{"formula": "Ca2PbS3", "sg": "P-3m1", "xc": "r2SCAN", "lowest optical phonon at the zone centre (negative if imaginary) [cm⁻¹]": 58.23, "mean lattice thermal conductivity at 300 K [W/(m K)]": 2.858, "lattice thermal conductivity across the c axis at 300 K [W/(m K)]": 3.181, "lattice thermal conductivity along the c axis at 300 K [W/(m K)]": 2.211, "mean lattice thermal conductivity at 300 K with a single isotope of each element [W/(m K)]": 2.878}
{"formula": "CsBiIn2Br6", "sg": "R3", "xc": "AM05", "hole mass (harmonic mean over directions) [m_e]": 0.964}
{"formula": "SrHg2Al2", "sg": "Fmmm", "xc": "PET-OMAD-S (machine-learned potential)", "volume [Å³ per atom]": 22.9}
{"formula": "K3BAsP", "sg": "Cc", "xc": "vdW-DF", "energy of formation [eV per atom]": -0.57}
{"formula": "Nb2TiC3", "sg": "Immm", "xc": "PBEsol", "longitudinal speed of sound in a polycrystal [km/s]": 9.182, "transverse speed of sound in a polycrystal [km/s]": 5.538, "elastic Debye temperature [K]": 828.3}
{"formula": "TiGeO4", "sg": "I-4m2", "case": "on the lattice of TiSnO4", "xc": "PBEsol", "computed smallest direct gap [eV]": 2.308}
{"formula": "NbTa3CN3", "sg": "P3m1", "xc": "r2SCAN", "resistivity at 300 K [μΩ cm]": 23.8}
{"formula": "Ba2CaNbO6", "sg": "C2/m", "case": "-3% uniaxial strain along [100]", "xc": "r2SCAN", "longest distance from Nb to its first shell of neighbours [Å]": 1.988, "mean transverse strain [%]": 0.880}